* ordered AgIn0.5Ga0.5O2 [Pnnm]: PBEsol computed energy band gap 0.43 eV
* Ca2SeS2 [C2/m]: PBEsol (remark: doubtful) ε(0) 25.3
* Zn3CoN [P4/mmm], +2% uniaxial strain along [001]: SCAN+rVV10 density of states N(E) averaged over approximately EF ± 0.2 eV 0.272 states/eV per atom, near-EF spin polarization -21.01 %, maximum site-projected spin moment 0.861 μ_B, ΔE vs. the undeformed cell 4.253 meV per atom, stress along the uniaxial loading direction (positive for tension) 5.467 GPa
* InSc2YN4 [P-42m]: PET-MAD-S 1.6 (machine-learned potential) polycrystalline shear modulus in the Voigt-Reuss-Hill approximation 41.01 GPa, Hill Young's modulus EH 111.2 GPa, highest Gamma-point phonon wavenumber of the calculated cell 600.6 cm⁻¹, enthalpy of mixing ΔH_mix from the P-43m end members YSc3N4 and YIn3N4 -12.23 meV per atom, ν (Hill average) 0.356, isotropic aggregate VP 6.305 km/s
* PbSi2Ge [Cm]: r²SCAN highest Gamma-point phonon wavenumber of the calculated cell 449.6 cm⁻¹, enthalpy of mixing ΔH_mix from the C2/m end members PbSi3 and PbGe3 8.662 meV per atom
* FeScBa2O6 [Fm-3m]: PBEsol (remark: not the ground state; doubtful: the gap is so narrow that the bands may be inverted) hole effective mass (harmonic mean over directions) 1.290 mₑ
* Au2Ti [I4/mmm]: HISS (remark: without LO-TO splitting) highest phonon wavenumber at q = 0 (without LO–TO splitting) 219 cm⁻¹
* ordered Sn0.5Ge0.5 [P3m1]: HSE06 (remark: without LO-TO splitting) highest phonon wavenumber at q = 0 (without LO–TO splitting) 245 cm⁻¹
* AuCaSb [P63mc]: PBEsol (remark: without LO-TO splitting) highest phonon wavenumber at q = 0 (without LO–TO splitting) 218 cm⁻¹
* Ba2LaZrO6 [C2/m], -2.4% uniaxial strain along [010], other dimensions held: r²SCAN (remark: without LO-TO splitting) highest phonon wavenumber at q = 0 (without LO–TO splitting) 697 cm⁻¹
* YMo2B6 [P6/mmm], on the lattice of YNb2B6: HSE06 computed energy band gap 0.00 eV
* Al2In2N3Sb [Pm], +3% biaxial strain in the (100) plane: HSE06 computed energy band gap 0.00 eV
* PtRaBr6 [R-3m]: PBEsol C13 17.85 GPa, C33 59.13 GPa, C44 15.81 GPa, ν (Hill average) 0.299, isotropic aggregate VP 2.274 km/s, transverse acoustic velocity vT in polycrystalline form 1.218 km/s
* TiSn2Se6 [C2/m]: r²SCAN+D3(BJ) computed energy band gap 0.22 eV
* Pt8Co2ZnHg [I4/mmm]: MACE-MPA-0 (machine-learned potential) polycrystalline shear modulus in the Voigt-Reuss-Hill approximation 66.77 GPa, Hill Young's modulus EH 181.4 GPa, C11 278.7 GPa, C12 187.8 GPa, C13 177.2 GPa, C33 284.4 GPa
* Mg4KSb3 [R-3m]: HSE06 computed lowest direct band-gap energy E_dir 1.372 eV
* Y3Mg2CaTe3Se3 [Cm]: MACE-MPA-0 (machine-learned potential) formation energy from the elements -1.38 eV per atom
* FeNaO6Cl [P312]: HSE06 (remark: without LO-TO splitting) highest phonon wavenumber at q = 0 (without LO–TO splitting) 851 cm⁻¹
* AlIr2TiY [I-4m2]: PBEsol incompressibility 155 GPa
* ZnBaSi3 [I4mm], on the lattice of BaZnAl3: r²SCAN computed energy band gap 0.00 eV
* Ag2Ca3 [Immm]: MS0 volume 29.7 Å³ per atom
* Pd2Hf [P6/mmm]: HISS (remark: without LO-TO splitting) highest phonon wavenumber at q = 0 (without LO–TO splitting) 224 cm⁻¹
* LiSb3O4Cl2 [Amm2], +2% biaxial strain in the (100) plane: r²SCAN ΔE vs. the undeformed cell 5.485 meV per atom, mean in-plane stress σ∥ (positive = tensile) 2.508 GPa
* PbHOBr [P63mc]: HSE06 computed lowest direct band-gap energy E_dir 3.996 eV
* BeCd2Te3 [Cc]: HSE06 computed energy band gap 2.35 eV
* AgInSrSe3 [Cmcm], on the lattice of SrYAgSe3: r²SCAN (remark: without LO-TO splitting) highest phonon wavenumber at q = 0 (without LO–TO splitting) 180 cm⁻¹
* HfZnCu2Se4 [I-4]: PBEsol minimum optical phonon frequency ω_min at the Γ point (imaginary modes negative) 48.50 cm⁻¹
* NbHfSi2C4 [P3m1], -1.5% biaxial strain in the (0001) plane: mBEEF volume 12.3 Å³ per atom
* Ba2KSbO [P4/mmm]: r²SCAN effective mass of electrons 0.18 mₑ
* CsSbI6 [R-3m]: HISS volume 45.5 Å³ per atom
* ordered AlSiAs0.75P0.25 [Cm]: evGW0@r²SCAN computed energy band gap 1.61 eV
* Sc2Rb2F4Br3Cl [I4mm]: PET-MAD-S 1.6 (machine-learned potential) incompressibility 41 GPa